Relaxed structures from a DFT study of these cases:
- a 2-atom In cluster on bare β-Mo2N(001)
- a single In adatom on bare β-Mo2N(001)
- a 3-atom In cluster on bare β-Mo2N(001)
- a 4-atom In cluster on bare β-Mo2N(001)
- a 5-atom In cluster on bare β-Mo2N(001)
- a 6-atom In cluster on bare β-Mo2N(001)

They can include metastable forms and reference structures, such as a clean host or a free molecule. Learned potentials proposed many of the starting structures, and made any amorphous part.

A slab (In3Mo64N32), relaxed in PBEsol with the first 48 atoms held:
99
Lattice="12.0144 0 0 0 12.0144 0 0 0 24.9" pbc="T T F"
Mo 3.004 0 2
Mo 9.011 0 2
Mo 0 3.004 2
Mo 6.007 3.004 2
Mo 3.004 6.007 2
Mo 9.011 6.007 2
Mo 0 9.011 2
Mo 6.007 9.011 2
N 4.505 1.502 2.11
N 10.513 1.502 2.11
N 1.502 4.505 2.11
N 7.509 4.505 2.11
N 4.505 7.509 2.11
N 10.513 7.509 2.11
N 1.502 10.513 2.11
N 7.509 10.513 2.11
Mo 0 0 2.221
Mo 6.007 0 2.221
Mo 3.004 3.004 2.221
Mo 9.011 3.004 2.221
Mo 0 6.007 2.221
Mo 6.007 6.007 2.221
Mo 3.004 9.011 2.221
Mo 9.011 9.011 2.221
Mo 1.502 1.502 3.975
Mo 7.509 1.502 3.975
Mo 4.505 4.505 3.975
Mo 10.513 4.505 3.975
Mo 1.502 7.509 3.975
Mo 7.509 7.509 3.975
Mo 4.505 10.513 3.975
Mo 10.513 10.513 3.975
N 3.004 0 4.085
N 9.011 0 4.085
N 0 3.004 4.085
N 6.007 3.004 4.085
N 3.004 6.007 4.085
N 9.011 6.007 4.085
N 0 9.011 4.085
N 6.007 9.011 4.085
Mo 4.505 1.502 4.196
Mo 10.513 1.502 4.196
Mo 1.502 4.505 4.196
Mo 7.509 4.505 4.196
Mo 4.505 7.509 4.196
Mo 10.513 7.509 4.196
Mo 1.502 10.513 4.196
Mo 7.509 10.513 4.196
Mo 12.011 0.003 6.139
N 1.506 1.497 6.052
N 7.505 1.508 6.053
Mo 3 2.991 6.139
N 4.511 4.501 6.053
N 10.506 4.51 6.053
Mo 0.004 6.019 6.139
N 1.497 7.513 6.052
N 7.513 7.503 6.053
Mo 3.007 9.007 6.14
Mo 9.023 9.014 6.139
N 4.501 10.517 6.052
N 10.517 10.508 6.052
Mo 5.995 12.01 6.139
Mo 9.004 3.011 6.159
Mo 6.014 6 6.158
Mo 3.02 0.017 6.267
Mo 9.003 0.006 6.258
Mo 6.021 3.018 6.263
Mo 12.008 3.011 6.258
Mo 3.009 5.999 6.258
Mo 8.997 5.993 6.263
Mo 6.015 9.005 6.258
Mo 11.998 8.994 6.267
Mo 10.503 1.512 7.934
Mo 1.501 4.506 7.934
Mo 7.509 4.505 7.945
Mo 4.515 7.499 7.933
Mo 7.508 10.513 7.933
Mo 4.482 1.479 7.988
Mo 7.534 1.498 8.023
Mo 4.502 4.53 8.023
Mo 10.515 4.481 8.023
Mo 7.484 7.512 8.023
Mo 10.536 7.532 7.988
Mo 1.501 10.514 8.02
Mo 1.51 1.518 8.053
Mo 1.496 7.494 8.053
Mo 4.519 10.518 8.053
Mo 10.496 10.505 8.053
N 11.963 0.051 8.229
N 3.054 8.96 8.231
N 3.002 3.047 8.261
N 8.997 3.016 8.326
N 0.001 5.965 8.261
N 6.02 5.994 8.326
N 8.967 9.011 8.261
N 6.049 12.013 8.262
In 3.049 0.047 9.968
In 11.968 8.966 9.968
In 1.57 10.444 11.763

A slab (In3Mo64N32), relaxed in PBEsol with the first 48 atoms held:
99
Lattice="12.0144 0 0 0 12.0144 0 0 0 24.9" pbc="T T F"
Mo 3.004 0 2
Mo 9.011 0 2
Mo 0 3.004 2
Mo 6.007 3.004 2
Mo 3.004 6.007 2
Mo 9.011 6.007 2
Mo 0 9.011 2
Mo 6.007 9.011 2
N 4.505 1.502 2.11
N 10.513 1.502 2.11
N 1.502 4.505 2.11
N 7.509 4.505 2.11
N 4.505 7.509 2.11
N 10.513 7.509 2.11
N 1.502 10.513 2.11
N 7.509 10.513 2.11
Mo 0 0 2.221
Mo 6.007 0 2.221
Mo 3.004 3.004 2.221
Mo 9.011 3.004 2.221
Mo 0 6.007 2.221
Mo 6.007 6.007 2.221
Mo 3.004 9.011 2.221
Mo 9.011 9.011 2.221
Mo 1.502 1.502 3.975
Mo 7.509 1.502 3.975
Mo 4.505 4.505 3.975
Mo 10.513 4.505 3.975
Mo 1.502 7.509 3.975
Mo 7.509 7.509 3.975
Mo 4.505 10.513 3.975
Mo 10.513 10.513 3.975
N 3.004 0 4.085
N 9.011 0 4.085
N 0 3.004 4.085
N 6.007 3.004 4.085
N 3.004 6.007 4.085
N 9.011 6.007 4.085
N 0 9.011 4.085
N 6.007 9.011 4.085
Mo 4.505 1.502 4.196
Mo 10.513 1.502 4.196
Mo 1.502 4.505 4.196
Mo 7.509 4.505 4.196
Mo 4.505 7.509 4.196
Mo 10.513 7.509 4.196
Mo 1.502 10.513 4.196
Mo 7.509 10.513 4.196
N 10.513 4.506 6.039
Mo 0.013 0.006 6.148
N 1.501 1.502 6.06
N 7.512 1.505 6.055
Mo 2.998 2.991 6.148
Mo 9.022 3.015 6.127
N 4.505 4.505 6.052
Mo 6.013 6.02 6.148
Mo 12.003 5.996 6.126
N 1.499 7.506 6.055
N 7.509 7.509 6.06
Mo 8.998 9.005 6.148
N 4.505 10.513 6.058
N 10.513 10.513 6.052
Mo 6.016 0.009 6.162
Mo 2.995 9.002 6.162
Mo 0.004 3 6.265
Mo 5.998 2.998 6.263
Mo 3.013 6.014 6.263
Mo 9.007 6.011 6.264
Mo 0.006 9.02 6.263
Mo 5.999 9.019 6.264
Mo 3.012 12.006 6.264
Mo 9.005 12.005 6.263
Mo 4.518 1.5 7.942
Mo 4.493 7.511 7.942
Mo 1.504 10.501 7.942
Mo 7.507 10.525 7.942
Mo 7.486 1.478 8.027
Mo 10.538 1.52 7.99
Mo 1.484 4.48 7.989
Mo 4.506 4.505 8.021
Mo 7.527 4.532 7.99
Mo 1.526 7.533 8.026
Mo 10.487 7.491 7.989
Mo 4.505 10.513 8.027
Mo 10.513 10.513 8.021
Mo 1.489 1.515 8.063
Mo 10.513 4.506 8.07
Mo 7.523 7.496 8.062
N 8.979 2.972 8.216
N 0.032 6.04 8.215
N 3.057 2.984 8.272
N 5.954 6.027 8.272
N 3.014 9.021 8.335
N 8.991 9.064 8.272
N 0.02 11.961 8.272
N 5.997 12.005 8.335
In 0.024 2.98 9.995
In 8.988 6.031 9.995
In 10.52 4.512 11.855

A slab (In3Mo64N32, net moment 0.3 μB), relaxed in r2SCAN+rVV10 with the first 48 atoms held:
99
Lattice="12.0144 0 0 0 12.0144 0 0 0 24.9" pbc="T T F"
Mo 3.004 0 2
Mo 9.011 0 2
Mo 0 3.004 2
Mo 6.007 3.004 2
Mo 3.004 6.007 2
Mo 9.011 6.007 2
Mo 0 9.011 2
Mo 6.007 9.011 2
N 4.505 1.502 2.11
N 10.513 1.502 2.11
N 1.502 4.505 2.11
N 7.509 4.505 2.11
N 4.505 7.509 2.11
N 10.513 7.509 2.11
N 1.502 10.513 2.11
N 7.509 10.513 2.11
Mo 0 0 2.221
Mo 6.007 0 2.221
Mo 3.004 3.004 2.221
Mo 9.011 3.004 2.221
Mo 0 6.007 2.221
Mo 6.007 6.007 2.221
Mo 3.004 9.011 2.221
Mo 9.011 9.011 2.221
Mo 1.502 1.502 3.975
Mo 7.509 1.502 3.975
Mo 4.505 4.505 3.975
Mo 10.513 4.505 3.975
Mo 1.502 7.509 3.975
Mo 7.509 7.509 3.975
Mo 4.505 10.513 3.975
Mo 10.513 10.513 3.975
N 3.004 0 4.085
N 9.011 0 4.085
N 0 3.004 4.085
N 6.007 3.004 4.085
N 3.004 6.007 4.085
N 9.011 6.007 4.085
N 0 9.011 4.085
N 6.007 9.011 4.085
Mo 4.505 1.502 4.196
Mo 10.513 1.502 4.196
Mo 1.502 4.505 4.196
Mo 7.509 4.505 4.196
Mo 4.505 7.509 4.196
Mo 10.513 7.509 4.196
Mo 1.502 10.513 4.196
Mo 7.509 10.513 4.196
Mo 3.002 9.011 5.961
N 1.497 1.508 6.072
N 7.507 1.484 6.083
N 4.504 4.506 6.059
N 10.528 4.504 6.083
Mo 6.027 5.987 6.112
N 1.51 7.512 6.073
N 7.506 7.507 6.059
N 4.499 10.501 6.074
N 10.503 10.514 6.072
Mo 12.004 0.01 6.179
Mo 3.009 3.028 6.174
Mo 9.027 2.987 6.177
Mo 0.033 6.016 6.203
Mo 8.985 9.005 6.174
Mo 5.999 11.981 6.202
Mo 3.007 0.011 6.291
Mo 9.02 0.003 6.308
Mo 6.004 2.991 6.293
Mo 12.009 2.993 6.309
Mo 2.957 5.965 6.295
Mo 9.02 6.007 6.293
Mo 12 9.004 6.291
Mo 6.048 9.055 6.295
Mo 7.524 4.489 7.949
Mo 4.501 1.517 7.966
Mo 10.511 1.502 7.966
Mo 1.537 4.523 8.04
Mo 4.511 7.504 7.964
Mo 10.496 7.511 7.966
N 2.996 9.015 7.988
Mo 1.509 10.506 7.972
Mo 7.491 10.477 8.04
Mo 1.494 1.454 8.052
Mo 7.511 1.551 8.063
Mo 4.465 4.502 8.086
Mo 10.462 4.501 8.063
Mo 1.393 7.433 8.104
Mo 7.512 7.548 8.085
Mo 10.561 10.518 8.051
Mo 4.582 10.621 8.104
N 6.082 5.931 8.201
N 2.994 2.951 8.316
N 9.063 9.019 8.316
N 11.999 0.015 8.38
N 6.057 0.089 8.365
N 9.027 2.986 8.394
N 11.923 5.956 8.364
In 3.081 6.075 10.021
In 5.94 8.932 10.02
In 2.814 9.205 10.317

A slab (In3Mo64N32), relaxed in RPBE with the first 48 atoms held:
99
Lattice="12.0144 0 0 0 12.0144 0 0 0 24.9" pbc="T T F"
Mo 3.004 0 2
Mo 9.011 0 2
Mo 0 3.004 2
Mo 6.007 3.004 2
Mo 3.004 6.007 2
Mo 9.011 6.007 2
Mo 0 9.011 2
Mo 6.007 9.011 2
N 4.505 1.502 2.11
N 10.513 1.502 2.11
N 1.502 4.505 2.11
N 7.509 4.505 2.11
N 4.505 7.509 2.11
N 10.513 7.509 2.11
N 1.502 10.513 2.11
N 7.509 10.513 2.11
Mo 0 0 2.221
Mo 6.007 0 2.221
Mo 3.004 3.004 2.221
Mo 9.011 3.004 2.221
Mo 0 6.007 2.221
Mo 6.007 6.007 2.221
Mo 3.004 9.011 2.221
Mo 9.011 9.011 2.221
Mo 1.502 1.502 3.975
Mo 7.509 1.502 3.975
Mo 4.505 4.505 3.975
Mo 10.513 4.505 3.975
Mo 1.502 7.509 3.975
Mo 7.509 7.509 3.975
Mo 4.505 10.513 3.975
Mo 10.513 10.513 3.975
N 3.004 0 4.085
N 9.011 0 4.085
N 0 3.004 4.085
N 6.007 3.004 4.085
N 3.004 6.007 4.085
N 9.011 6.007 4.085
N 0 9.011 4.085
N 6.007 9.011 4.085
Mo 4.505 1.502 4.196
Mo 10.513 1.502 4.196
Mo 1.502 4.505 4.196
Mo 7.509 4.505 4.196
Mo 4.505 7.509 4.196
Mo 10.513 7.509 4.196
Mo 1.502 10.513 4.196
Mo 7.509 10.513 4.196
N 1.5 1.508 6.123
N 7.508 1.492 6.134
N 4.506 4.507 6.112
N 10.523 4.506 6.134
N 1.505 7.505 6.107
N 7.508 7.508 6.112
Mo 2.999 9.015 6.126
N 4.509 10.509 6.108
N 10.507 10.514 6.123
Mo 12.008 0.006 6.246
Mo 3.01 3.024 6.246
Mo 9.021 2.994 6.249
Mo 6.025 5.99 6.217
Mo 8.991 9.004 6.246
Mo 3.006 0.011 6.346
Mo 0.028 6.015 6.265
Mo 2.983 5.984 6.349
Mo 6.031 9.031 6.349
Mo 12.004 9.008 6.346
Mo 5.999 11.987 6.266
Mo 9.012 -0.001 6.357
Mo 0.001 3.003 6.358
Mo 6.006 2.991 6.352
Mo 9.023 6.008 6.352
Mo 1.493 1.471 8.128
Mo 4.505 1.509 8.064
Mo 7.519 1.534 8.139
Mo 10.514 1.5 8.062
Mo 1.527 4.524 8.125
Mo 7.526 4.488 8.055
Mo 10.481 4.496 8.139
Mo 4.515 7.499 8.086
Mo 10.506 7.509 8.063
Mo 1.491 10.524 8.083
Mo 7.49 10.488 8.125
Mo 10.543 10.521 8.128
Mo 4.476 4.509 8.164
Mo 1.439 7.462 8.165
Mo 7.506 7.538 8.164
N 2.992 9.023 8.187
Mo 4.552 10.575 8.165
N 2.999 2.957 8.424
N 6.076 5.939 8.357
N 9.057 9.015 8.424
N 11.995 0.02 8.491
N 6.035 0.062 8.46
N 9.028 2.987 8.5
N 11.952 5.98 8.46
In 3.074 6.053 10.244
In 5.961 8.941 10.243
In 2.721 9.292 10.613

A slab (In3Mo64N32, net moment 0.6 μB), relaxed in r2SCAN+rVV10 with the first 48 atoms held:
99
Lattice="12.0144 0 0 0 12.0144 0 0 0 24.9" pbc="T T F"
Mo 3.004 0 2
Mo 9.011 0 2
Mo 0 3.004 2
Mo 6.007 3.004 2
Mo 3.004 6.007 2
Mo 9.011 6.007 2
Mo 0 9.011 2
Mo 6.007 9.011 2
N 4.505 1.502 2.11
N 10.513 1.502 2.11
N 1.502 4.505 2.11
N 7.509 4.505 2.11
N 4.505 7.509 2.11
N 10.513 7.509 2.11
N 1.502 10.513 2.11
N 7.509 10.513 2.11
Mo 0 0 2.221
Mo 6.007 0 2.221
Mo 3.004 3.004 2.221
Mo 9.011 3.004 2.221
Mo 0 6.007 2.221
Mo 6.007 6.007 2.221
Mo 3.004 9.011 2.221
Mo 9.011 9.011 2.221
Mo 1.502 1.502 3.975
Mo 7.509 1.502 3.975
Mo 4.505 4.505 3.975
Mo 10.513 4.505 3.975
Mo 1.502 7.509 3.975
Mo 7.509 7.509 3.975
Mo 4.505 10.513 3.975
Mo 10.513 10.513 3.975
N 3.004 0 4.085
N 9.011 0 4.085
N 0 3.004 4.085
N 6.007 3.004 4.085
N 3.004 6.007 4.085
N 9.011 6.007 4.085
N 0 9.011 4.085
N 6.007 9.011 4.085
Mo 4.505 1.502 4.196
Mo 10.513 1.502 4.196
Mo 1.502 4.505 4.196
Mo 7.509 4.505 4.196
Mo 4.505 7.509 4.196
Mo 10.513 7.509 4.196
Mo 1.502 10.513 4.196
Mo 7.509 10.513 4.196
N 10.51 4.503 6.046
N 1.499 1.499 6.074
N 7.511 1.503 6.068
Mo 9.023 3.016 6.13
N 4.503 4.502 6.064
Mo 12.001 5.993 6.128
N 1.495 7.502 6.069
N 7.506 7.506 6.074
N 4.503 10.51 6.075
N 10.51 10.51 6.064
Mo 0.011 0.006 6.163
Mo 6.018 0.011 6.185
Mo 2.996 2.991 6.163
Mo 6.013 6.018 6.163
Mo 2.992 8.999 6.184
Mo 8.998 9.003 6.163
Mo 0.004 2.997 6.299
Mo 5.99 2.99 6.293
Mo 3.017 6.017 6.293
Mo 9.005 6.011 6.299
Mo 0.01 9.024 6.293
Mo 5.995 9.018 6.295
Mo 3.011 12.002 6.295
Mo 8.997 11.997 6.293
Mo 4.511 1.495 7.963
Mo 10.536 1.524 8.016
Mo 1.478 4.48 8.015
Mo 4.505 4.505 8.047
Mo 7.531 4.529 8.016
Mo 4.497 7.513 7.963
Mo 10.488 7.486 8.015
Mo 1.506 10.505 7.963
Mo 7.503 10.518 7.963
Mo 10.512 10.512 8.047
Mo 1.479 1.523 8.093
Mo 7.473 1.465 8.055
Mo 10.513 4.505 8.097
Mo 1.537 7.544 8.055
Mo 7.53 7.486 8.092
Mo 4.504 10.511 8.059
N 8.972 2.965 8.23
N 0.036 6.044 8.229
N 3.059 2.982 8.306
N 5.95 6.026 8.306
N 8.99 9.066 8.305
N 0.019 11.957 8.306
N 3.019 9.026 8.39
N 5.99 11.997 8.39
In 0.013 2.989 10.047
In 8.996 6.02 10.046
In 10.539 4.533 11.924

A slab (In3Mo64N32), relaxed in RPBE with the first 48 atoms held:
99
Lattice="12.0144 0 0 0 12.0144 0 0 0 24.9" pbc="T T F"
Mo 3.004 0 2
Mo 9.011 0 2
Mo 0 3.004 2
Mo 6.007 3.004 2
Mo 3.004 6.007 2
Mo 9.011 6.007 2
Mo 0 9.011 2
Mo 6.007 9.011 2
N 4.505 1.502 2.11
N 10.513 1.502 2.11
N 1.502 4.505 2.11
N 7.509 4.505 2.11
N 4.505 7.509 2.11
N 10.513 7.509 2.11
N 1.502 10.513 2.11
N 7.509 10.513 2.11
Mo 0 0 2.221
Mo 6.007 0 2.221
Mo 3.004 3.004 2.221
Mo 9.011 3.004 2.221
Mo 0 6.007 2.221
Mo 6.007 6.007 2.221
Mo 3.004 9.011 2.221
Mo 9.011 9.011 2.221
Mo 1.502 1.502 3.975
Mo 7.509 1.502 3.975
Mo 4.505 4.505 3.975
Mo 10.513 4.505 3.975
Mo 1.502 7.509 3.975
Mo 7.509 7.509 3.975
Mo 4.505 10.513 3.975
Mo 10.513 10.513 3.975
N 3.004 0 4.085
N 9.011 0 4.085
N 0 3.004 4.085
N 6.007 3.004 4.085
N 3.004 6.007 4.085
N 9.011 6.007 4.085
N 0 9.011 4.085
N 6.007 9.011 4.085
Mo 4.505 1.502 4.196
Mo 10.513 1.502 4.196
Mo 1.502 4.505 4.196
Mo 7.509 4.505 4.196
Mo 4.505 7.509 4.196
Mo 10.513 7.509 4.196
Mo 1.502 10.513 4.196
Mo 7.509 10.513 4.196
N 1.498 1.505 6.132
N 7.514 1.507 6.122
N 4.505 4.505 6.117
N 10.513 4.505 6.104
N 1.497 7.504 6.121
N 7.512 7.505 6.132
N 4.505 10.513 6.127
N 10.512 10.513 6.117
Mo 0.012 0.01 6.241
Mo 2.994 2.992 6.242
Mo 9.027 3.019 6.225
Mo 6.017 6.019 6.241
Mo 11.999 5.991 6.223
Mo 8.999 9.001 6.242
Mo 6.015 0.008 6.25
Mo 5.995 2.995 6.346
Mo 3.015 6.016 6.346
Mo 0.009 9.023 6.346
Mo 2.996 9.003 6.25
Mo 6 9.018 6.349
Mo 3.011 12.007 6.35
Mo 9.002 12.003 6.346
Mo 0.003 3.001 6.361
Mo 9.008 6.01 6.361
Mo 4.515 1.499 8.06
Mo 7.482 1.474 8.13
Mo 10.53 1.512 8.112
Mo 1.491 4.489 8.112
Mo 4.505 4.505 8.124
Mo 7.52 4.523 8.112
Mo 1.529 7.537 8.13
Mo 4.496 7.512 8.06
Mo 10.495 7.498 8.111
Mo 1.505 10.503 8.06
Mo 4.505 10.513 8.135
Mo 7.506 10.523 8.06
Mo 10.512 10.512 8.123
Mo 1.482 1.521 8.175
Mo 10.512 4.505 8.186
Mo 7.528 7.489 8.175
N 3.056 2.986 8.425
N 8.974 2.967 8.37
N 0.037 6.044 8.367
N 5.954 6.024 8.425
N 8.993 9.063 8.425
N 0.017 11.961 8.424
N 3.016 9.023 8.491
N 5.995 12.003 8.492
In 0.007 2.995 10.239
In 9.002 6.015 10.241
In 10.567 4.559 12.327

A slab (In4Mo64N32), relaxed in PBEsol with the first 48 atoms held:
100
Lattice="12.0144 0 0 0 12.0144 0 0 0 24.9" pbc="T T F"
Mo 3.004 0 2
Mo 9.011 0 2
Mo 0 3.004 2
Mo 6.007 3.004 2
Mo 3.004 6.007 2
Mo 9.011 6.007 2
Mo 0 9.011 2
Mo 6.007 9.011 2
N 4.505 1.502 2.11
N 10.513 1.502 2.11
N 1.502 4.505 2.11
N 7.509 4.505 2.11
N 4.505 7.509 2.11
N 10.513 7.509 2.11
N 1.502 10.513 2.11
N 7.509 10.513 2.11
Mo 0 0 2.221
Mo 6.007 0 2.221
Mo 3.004 3.004 2.221
Mo 9.011 3.004 2.221
Mo 0 6.007 2.221
Mo 6.007 6.007 2.221
Mo 3.004 9.011 2.221
Mo 9.011 9.011 2.221
Mo 1.502 1.502 3.975
Mo 7.509 1.502 3.975
Mo 4.505 4.505 3.975
Mo 10.513 4.505 3.975
Mo 1.502 7.509 3.975
Mo 7.509 7.509 3.975
Mo 4.505 10.513 3.975
Mo 10.513 10.513 3.975
N 3.004 0 4.085
N 9.011 0 4.085
N 0 3.004 4.085
N 6.007 3.004 4.085
N 3.004 6.007 4.085
N 9.011 6.007 4.085
N 0 9.011 4.085
N 6.007 9.011 4.085
Mo 4.505 1.502 4.196
Mo 10.513 1.502 4.196
Mo 1.502 4.505 4.196
Mo 7.509 4.505 4.196
Mo 4.505 7.509 4.196
Mo 10.513 7.509 4.196
Mo 1.502 10.513 4.196
Mo 7.509 10.513 4.196
N 1.504 1.503 6.047
N 1.504 7.513 6.047
N 7.512 7.51 6.047
Mo 3.004 9.01 6.014
N 4.502 10.509 6.043
N 10.518 10.509 6.042
Mo 11.995 0.015 6.125
N 7.501 1.5 6.061
Mo 2.999 2.992 6.149
N 4.513 4.504 6.051
N 10.514 4.515 6.062
Mo 6.032 6.006 6.149
Mo 9.018 9.008 6.128
Mo 9.003 3.011 6.155
Mo 0.011 6.034 6.176
Mo 5.986 12.004 6.161
Mo 3.026 0.035 6.25
Mo 9.011 0.002 6.26
Mo -0.001 3.011 6.263
Mo 6.009 3.009 6.268
Mo 2.989 5.984 6.256
Mo 9.01 6.003 6.265
Mo 6.027 9.024 6.258
Mo 11.987 8.978 6.259
Mo 10.488 1.522 7.934
Mo 1.502 4.494 7.947
Mo 7.512 4.49 7.942
Mo 4.472 1.494 8.003
Mo 7.549 1.521 8.026
Mo 4.492 4.526 8.015
Mo 10.499 4.48 8.028
Mo 4.516 7.511 7.966
Mo 10.528 7.535 8.004
N 3.004 9.003 8.031
Mo 1.503 10.528 7.961
Mo 7.498 10.478 7.993
Mo 10.537 10.515 8.048
Mo 1.526 1.493 8.053
Mo 1.429 7.407 8.069
Mo 7.462 7.496 8.052
Mo 4.593 10.602 8.068
N 11.949 0.082 8.219
N 9.011 9.001 8.21
N 6.071 0.078 8.276
N 2.993 3.047 8.275
N 9.006 3.019 8.348
N 6.026 5.941 8.289
N 11.977 5.926 8.321
In 6.035 9.008 9.999
In 0.018 9.065 9.977
In 2.957 11.965 9.975
In 3.026 8.689 10.393

A slab (In4Mo64N32), relaxed in PBEsol with the first 48 atoms held:
100
Lattice="12.0144 0 0 0 12.0144 0 0 0 24.9" pbc="T T F"
Mo 3.004 0 2
Mo 9.011 0 2
Mo 0 3.004 2
Mo 6.007 3.004 2
Mo 3.004 6.007 2
Mo 9.011 6.007 2
Mo 0 9.011 2
Mo 6.007 9.011 2
N 4.505 1.502 2.11
N 10.513 1.502 2.11
N 1.502 4.505 2.11
N 7.509 4.505 2.11
N 4.505 7.509 2.11
N 10.513 7.509 2.11
N 1.502 10.513 2.11
N 7.509 10.513 2.11
Mo 0 0 2.221
Mo 6.007 0 2.221
Mo 3.004 3.004 2.221
Mo 9.011 3.004 2.221
Mo 0 6.007 2.221
Mo 6.007 6.007 2.221
Mo 3.004 9.011 2.221
Mo 9.011 9.011 2.221
Mo 1.502 1.502 3.975
Mo 7.509 1.502 3.975
Mo 4.505 4.505 3.975
Mo 10.513 4.505 3.975
Mo 1.502 7.509 3.975
Mo 7.509 7.509 3.975
Mo 4.505 10.513 3.975
Mo 10.513 10.513 3.975
N 3.004 0 4.085
N 9.011 0 4.085
N 0 3.004 4.085
N 6.007 3.004 4.085
N 3.004 6.007 4.085
N 9.011 6.007 4.085
N 0 9.011 4.085
N 6.007 9.011 4.085
Mo 4.505 1.502 4.196
Mo 10.513 1.502 4.196
Mo 1.502 4.505 4.196
Mo 7.509 4.505 4.196
Mo 4.505 7.509 4.196
Mo 10.513 7.509 4.196
Mo 1.502 10.513 4.196
Mo 7.509 10.513 4.196
Mo 0.002 12.013 6.021
N 1.504 1.498 6.054
N 7.504 1.503 6.055
N 4.507 4.496 6.061
N 10.511 4.511 6.055
N 1.498 7.514 6.053
N 7.518 7.507 6.061
Mo 3.015 8.999 6.128
N 4.5 10.517 6.053
N 10.517 10.511 6.053
Mo 2.999 2.979 6.167
Mo 9.006 3.009 6.154
Mo 0.003 6.025 6.153
Mo 6.017 5.998 6.153
Mo 9.035 9.016 6.167
Mo 5.99 12.011 6.153
Mo 3.028 0.025 6.262
Mo 0.005 3.014 6.255
Mo 6.028 3.02 6.267
Mo 3.006 5.998 6.262
Mo 8.995 5.987 6.266
Mo 6.016 9.009 6.262
Mo 11.99 8.986 6.262
Mo 9 12.01 6.255
Mo 1.499 4.516 7.94
Mo 4.521 7.494 7.936
Mo 7.499 10.515 7.94
N 12.004 0.01 8.034
Mo 4.489 1.47 8.002
Mo 7.543 1.507 8.022
Mo 10.512 1.502 7.966
Mo 4.506 4.535 8.028
Mo 7.507 4.507 7.951
Mo 10.508 4.472 8.022
Mo 7.48 7.509 8.028
Mo 10.544 7.525 8.002
Mo 1.507 10.508 7.99
Mo 1.565 1.585 8.06
Mo 1.487 7.503 8.051
Mo 10.43 10.449 8.06
Mo 4.512 10.527 8.051
N 3.068 8.947 8.218
N 6.054 0.002 8.282
N 8.99 3.025 8.322
N 3.035 3.071 8.309
N 6.021 5.994 8.332
N 12.012 5.961 8.282
N 8.944 8.98 8.308
In 3.005 0.014 10.002
In 12.001 9.01 10.002
In 11.678 0.336 10.367
In 1.556 10.458 11.878

A slab (In4Mo64N32, net moment 0.5 μB), relaxed in r2SCAN+rVV10 with the first 48 atoms held:
100
Lattice="12.0144 0 0 0 12.0144 0 0 0 24.9" pbc="T T F"
Mo 3.004 0 2
Mo 9.011 0 2
Mo 0 3.004 2
Mo 6.007 3.004 2
Mo 3.004 6.007 2
Mo 9.011 6.007 2
Mo 0 9.011 2
Mo 6.007 9.011 2
N 4.505 1.502 2.11
N 10.513 1.502 2.11
N 1.502 4.505 2.11
N 7.509 4.505 2.11
N 4.505 7.509 2.11
N 10.513 7.509 2.11
N 1.502 10.513 2.11
N 7.509 10.513 2.11
Mo 0 0 2.221
Mo 6.007 0 2.221
Mo 3.004 3.004 2.221
Mo 9.011 3.004 2.221
Mo 0 6.007 2.221
Mo 6.007 6.007 2.221
Mo 3.004 9.011 2.221
Mo 9.011 9.011 2.221
Mo 1.502 1.502 3.975
Mo 7.509 1.502 3.975
Mo 4.505 4.505 3.975
Mo 10.513 4.505 3.975
Mo 1.502 7.509 3.975
Mo 7.509 7.509 3.975
Mo 4.505 10.513 3.975
Mo 10.513 10.513 3.975
N 3.004 0 4.085
N 9.011 0 4.085
N 0 3.004 4.085
N 6.007 3.004 4.085
N 3.004 6.007 4.085
N 9.011 6.007 4.085
N 0 9.011 4.085
N 6.007 9.011 4.085
Mo 4.505 1.502 4.196
Mo 10.513 1.502 4.196
Mo 1.502 4.505 4.196
Mo 7.509 4.505 4.196
Mo 4.505 7.509 4.196
Mo 10.513 7.509 4.196
Mo 1.502 10.513 4.196
Mo 7.509 10.513 4.196
Mo 3.002 9.009 5.972
Mo 11.991 0.016 6.134
N 1.499 1.503 6.059
N 7.496 1.496 6.079
N 4.513 4.503 6.066
N 10.517 4.518 6.08
N 1.51 7.517 6.071
N 7.514 7.508 6.061
Mo 9.019 9.008 6.13
N 4.493 10.501 6.072
N 10.515 10.509 6.053
Mo 2.999 2.99 6.164
Mo 9.003 3.013 6.173
Mo 0.015 6.04 6.203
Mo 6.04 6.003 6.167
Mo 5.978 12.001 6.189
Mo 3.037 0.045 6.285
Mo 9.012 0.002 6.29
Mo 6.01 3.013 6.3
Mo 12.011 3.009 6.295
Mo 2.98 5.976 6.286
Mo 9.007 6 6.299
Mo 6.032 9.029 6.293
Mo 11.975 8.964 6.293
Mo 4.465 1.497 8.034
Mo 10.488 1.521 7.951
Mo 1.503 4.491 7.969
Mo 4.486 4.536 8.043
Mo 7.512 4.488 7.962
Mo 4.504 7.523 7.979
Mo 10.524 7.544 8.031
N 3.002 9.006 8.009
Mo 1.516 10.518 7.977
Mo 7.502 10.467 8.021
Mo 1.536 1.484 8.084
Mo 7.558 1.522 8.057
Mo 10.491 4.473 8.06
Mo 1.401 7.386 8.109
Mo 7.44 7.489 8.083
Mo 10.554 10.513 8.077
Mo 4.625 10.634 8.111
N 11.95 0.087 8.241
N 9.011 8.999 8.223
N 6.095 0.102 8.327
N 2.994 3.05 8.312
N 6.02 5.934 8.331
N 9.007 3.019 8.4
N 11.956 5.905 8.373
In 0.023 9.083 10.041
In 2.944 11.954 10.035
In 6.029 9.001 10.056
In 3.018 8.697 10.372
